Simulation summary

r²SCAN+rVV10 run on (001) slab in vacuum with 6 cation layers cleaved from bulk θ-Al2O3 (space group C2/m), indexed with a = 11.8 Å, b = 2.9 Å, c = 5.6 Å, slab cell relaxed in plane, per-area values normalized to the as-cut area, no adsorbates (remark: not checked against measurements) finished: mean d(M–O_4c) at the surface = 1.98 Å, average net atomic charge (Bader) of surface oxygen with 4 cation neighbors = -1.68 e